[r²SCAN] amorphous mixed oxide of indium, gallium and zinc in the atomic proportions 4:1:1, O atom (bonded to 3 In and 1 Ga at 1.85 to 2.54 Å), defect-free, quenched sample 1 (remark: such values missed their lab check; a learned potential made the glass): oxygen-17 quadrupolar coupling C_Q = -2.19 MHz, η (EFG) = 0.67
[PBEsol ΔSCF on r2SCAN+rVV10 geometries] amorphous Al2O3 with 7.2 OH per nm², C atom (bonded to 3 H and S) of intact adsorbed MeSO3H, coverage 0.90 per nm² (remark: its lab check passed, but had no case like this; one small patch, and a learned potential made the glass; the surface is metastable, as it has a lower form; at best metastable, as a reacted form is lower): C 1s binding energy (referenced to the vacuum level of the adsorbate-free surface, calibrated to one measured line) = 291.04 eV
[PBE0-D3(BJ)] gaseous Zr(OMe)4(NHMe2): dipole moment = 1.50 D, HOMO energy, E_HOMO = -7.11 eV, calculated H-L gap = 6.83 eV, zero-point energy (ZPE) = 682.7 kJ mol⁻¹, molar entropy under standard conditions of pressure, 298 K = 650 J/(mol K), harmonic wavenumber of the strongest infrared band = 1192 1/cm
[r2SCAN-D4//ωB97X-D3(BJ)] gas-phase ion-pair formation e⁻ + Mo(CO)4(CNMe) → Mo(CO)3(CNMe)⁻ + CO⁺ + e⁻, CNMe: methyl isocyanide (remark: not checked against measurements): reaction threshold energy from thermochemistry at 0 K = 14.13 eV